Q: What does RPBE//rev-vdW-DF2 give for the reaction CC(O)CO* → CC(C)O* + O* on Ir(100)?
A: The forward activation barrier from the adsorbed reactant is 1.50 eV.

Q: What does PBEsol ΔSCF on r²SCAN+rVV10 geometries give for a C atom (in C2H5; bonded to 3 H and C) of reacted ZnEt2 (split into C2H5Zn (on Ge) and C2H5 (on Si)) on uncovered (100) face of Si0.5Ge0.5, reconstructed into asymmetric dimers with primitive (2×2) periodicity (0.82 nm⁻² coverage) (remark: its lab check passed, but had no case like this; one random arrangement of the alloy; other products may be lower)?
A: The binding energy Eb of the carbon 1s level with respect to the vacuum level of the surface without adsorbates (calibrated to one measured line) is 289.35 eV.